1. AsGa4N3 [Pm, monoclinic]: DFT (PBEsol) density of states within about 0.4 eV of the Fermi energy 0.060 states/eV per atom
2. CuNi2TeO6 [R3], neutral Ni-on-Te antisite, 40-atom cell: PBEsol+U density of states within about 0.4 eV of the Fermi energy 0.329 states/eV per atom, spin polarisation near the Fermi level 10.84 %, cell spin magnetic moment 2.953 μB, largest local spin magnetic moment μ_spin 1.736 μB
3. Ti5Sn3 [P63/mcm], Hf substituting for Ti (15-fold site), 1 in 20: r2SCAN+SOC density of states within about 0.4 eV of the Fermi energy 0.820 states/eV per atom
4. Pt3Ru5 [Cmm2, orthorhombic], neutral platinum-on-ruthenium antisite defect (next to 5 Pt and 7 Ru), 32-atom cell: r2SCAN+D3(BJ)-ATM density of states within about 0.4 eV of the Fermi energy 1.164 states/eV per atom
5. Co2HfSi2 [I4/mmm], Ga substituting for Co, 1 in 10: r2SCAN+rVV10 density of states within about 0.4 eV of the Fermi energy 0.493 states/eV per atom
6. Al3CuSi2Zr3 [P31m, trigonal], substitutional lead on the aluminum site, 1 in 9: optB88-vdW density of states within about 0.4 eV of the Fermi energy 0.416 states/eV per atom
7. PtS4V [C2/m, monoclinic]: rVV10 density of states within about 0.4 eV of the Fermi energy 0.411 states/eV per atom, spin polarisation near the Fermi level 44.22 %, largest local spin magnetic moment μ_spin 1.013 μB
8. ordered Hf0.5Ti0.5N [P63/mmc, hexagonal], neutral titanium-on-hafnium antisite defect, 32-atom cell: r2SCAN meta-GGA density of states within about 0.4 eV of the Fermi energy 0.178 states/eV per atom
9. InY2Zn2 [P4/mbm, tetragonal]: HSE06 hybrid DFT density of states within about 0.4 eV of the Fermi energy 0.536 states/eV per atom
10. Fe2Ge3Mn3 [P63/mcm, hexagonal], substitutional osmium on the iron site, 1 in 8: DFT (PBEsol) density of states within about 0.4 eV of the Fermi energy 0.768 states/eV per atom, spin polarisation near the Fermi level -46.74 %, cell spin magnetic moment 47.01 μB, largest local spin magnetic moment μ_spin 2.988 μB
11. ScPdSi [P31m], neutral Sc interstitial, 27-atom cell: r2SCAN+SOC density of states within about 0.4 eV of the Fermi energy 0.413 states/eV per atom
12. CoGeTi [P31m, trigonal], substitutional silver on the titanium site, 1 in 9: r2SCAN meta-GGA (remark: doubtful) density of states within about 0.4 eV of the Fermi energy 0.614 states/eV per atom, spin polarisation near the Fermi level 2.99 %, cell spin magnetic moment 2.903 μB, largest local spin magnetic moment μ_spin 1.072 μB
13. C2Ge3 [I-4m2, tetragonal], neutral germanium vacancy (site 4 of 4), 50-atom cell: DFT (PBEsol) density of states within about 0.4 eV of the Fermi energy 0.007 states/eV per atom
14. BaMo6Te8 [R-3]: r2SCAN meta-GGA (remark: doubtful: the average over energy may be far from the value at the Fermi level itself, and can even change the other way) density of states within about 0.4 eV of the Fermi energy 0.322 states/eV per atom
15. MgScCo4B4 [P4/mmm]: optB88-vdW density of states within about 0.4 eV of the Fermi energy 0.416 states/eV per atom
16. BInZr3 [Pm-3m, cubic], substitutional carbon on the boron site, 12.5% C: HISS density of states within about 0.4 eV of the Fermi energy 0.404 states/eV per atom